Simulation summary

compound	case	theory	remark	barrier to migrate 10 Å from its lowest site [eV]
Mo_i in amorphous HfSiO<sub>4</sub>	q = 0, mean over supercells	HSE06 on r²SCAN geometries	not checked against measurements; a learned potential made the glass; charge or spin leaves the guest in some cells; an electronic state is unsure	2.12
single Mo impurity in carbon-doped silicon oxide (SiCOH) with 25% CH<sub>2</sub> bridging	q = +1, mean over supercells	DD-PBE0 on r²SCAN geometries	not checked against measurements; the glass is a bond-switching model; an electronic state is unsure	0.96
Na_i in amorphous WO<sub>3</sub>	q = +1, mean over supercells	DFT-r2SCAN	not checked against measurements; a learned potential made the glass	0.72
Ru_i in amorphous HfSiO<sub>4</sub>	q = 0, mean over supercells	PBEsol on r²SCAN geometries	not checked against measurements; a learned potential made the glass; an electronic state is unsure	1.83
an extra Ga atom in amorphous silicon oxycarbide with 9% C and no H	charge +1, mean over cells	DFT-r2SCAN	not checked against measurements; the glass is a bond-switching model	0.48
Cu_i in amorphous WO<sub>3</sub>	q = +2, mean over supercells	DD-PBE0 on r²SCAN geometries	not checked against measurements; a learned potential made the glass; a lower path may be missing	2.19
a-SiO<sub>2</sub> with one OH per six Si and one extra Ru atom	q = 0, mean over supercells	DD-PBE0 on r²SCAN geometries	not checked against measurements; the glass is a bond-switching model; a lower path may be missing	2.18
Mo interstitial in hydrogenated amorphous silicon carbonitride (a-SiCN:H, 39 at.% H)	q = +1, mean over supercells	PBEsol on r²SCAN geometries	not checked against measurements; the glass is a bond-switching model; an electronic state is unsure; a saddle is unconfirmed; a lower path may be missing	2.80